First-principles data

We ran r2SCAN+rVV10 on a surface Si atom (bonded to 4 Ni, and to S of the adsorbate; level with the adsorbate-free surface's top heavy atom) beside reacted EtSH (split into C2H5S (on Si) and H (on Si)) on NiSi(010) (clean surface, Pnma indexing, b = shortest axis) (coverage 0.89 × 10¹⁴ cm⁻²) (remark: the thin slab distorts; the surface is metastable, as it has a lower form; other products may be lower) and found that its distance from Si to its nearest bonded Ni neighbour is 2.27 Å, its maximum Si–Ni bond length is 2.34 Å and its interatomic distance of the Si-S bond (substrate to adsorbate) is 2.32 Å.